When Pu3BrCl7 (P3m1) is calculated with r2SCAN+rVV10, the mean Bader basin volume (Pu) is 21.8 Å³, the mean Bader basin volume (Br) is 37.0 Å³ and the mean Bader basin volume (Cl) is 34.9 Å³. We ran r2SCAN on intermetallic Ta3NbW (C2/m) and found that its field gradient Vzz (Nb) is -0.60 ×10²¹ V/m², its field gradient's asymmetry (Nb) is 0.69, its quadrupole coupling size (Nb) is 4.62 MHz, its highest NQR line (Nb) is 0.740 MHz, its field gradient Vzz (W) is -3.62 ×10²¹ V/m² and its field gradient's asymmetry (W) is 0.63. We ran r2SCAN+U on the cesium silver plutonium chloride Cs3Ag2PuCl9 (P-3m1) and found that its site moments (Ag) is -0.13 μB and its site moments (Pu) is 4.32 μB. When intermetallic Ba2AgZn2 (Amm2) is calculated with r2SCAN, the computed band gap is 0.00 eV.